Within r²SCAN+SOC, a (11-20)-oriented Y3N2 surface (R-3m, no. 166) (6.9 Å film) is found to have a mean density of states in a window of roughly ±0.2 eV centred on E_F of 0.687 states/eV per atom.

NbCr3C4 (Pm-3m) was studied in DFT (r2SCAN), where its magnetic moment equals 0.82 μ_B/atom.

a (110)-oriented BaSrPdAg surface (F-43m, no. 216) (10.8 Å film) was studied in DFT (PBEsol), where its E_surf equals 0.48 J m-2.

SbAt3 (R-3, no. 148) was studied in DFT (LDA), where its V/N equals 40.5 Å3/atom.

Within HSEsol, a (001)-oriented trirutile NiTa2O6 surface (9.0 Å film) is found to have an ionisation energy of 8.31 eV.

Within MACE-MPA-0 (machine-learned potential), a (110)-oriented RhCu2Al3 surface (P4/mmm, no. 123) (10.7 Å film) is found to have an E_surf of 1.12 J m-2.

Within vdW-DF3-opt1, Ga2Ge2O7 (P2_1/c, no. 14) is found to have a theoretical minimum direct energy gap of 2.577 eV.

In6Te4SeS3 (P1) was studied in PET-OMat-S (machine-learned potential), where its bulk modulus equals 33 GPa.

Within optPBE-vdW, a neutral Cu-on-Hf antisite (8-fold site) in Hf5Cu3 (P4/mmm, no. 123) (32-atom cell, Hf-rich) (remark: doubtful: it includes the strain energy of another functional's geometry) is found to have a formation energy E_f of 0.85 eV.

A neutral vacant Nb site in PtNb2S4Se2 (C2/m, no. 12) (27-atom cell) was studied in HISS+SOC, where its mean density of states in a window of roughly ±0.4 eV centred on E_F equals 0.122 states/eV per atom.

Within HSEsol+SOC, a (010)-oriented Cs2PdTe2 surface (Immm, no. 71) (16.4 Å film) (remark: doubtful: it includes the strain energy of another functional's geometry) is found to have an E_surf of 0.32 J m-2.

Se-site Br (site 1 of 6) in a sheet of WMo4S4Se6 (1 in 12) was studied in DFT (PBEsol), where its energy of substitution equals 1.22 eV.